First-principles data

Pd4SeS7 (R3) by PBE (remark: doubtful: the cell and its end members may not have kept one structure) → energy of mixing from PdSe2 and PdS2 in the Pa-3 structure 8.651 meV/atom